Simulation summary

Crystal, Theory, Base-10 logarithm of the hole concentration per cm³, log10 dopant solubility [cm^-3], Supersaturation expressed as a chemical potential difference [eV]
GaAs grown at 800 °C (anion share 0.15) with Be at a doping level of 10^18.02 cm⁻³, HSE (33% exact exchange) defect energies in mass action, 17.98, 19.14, -0.480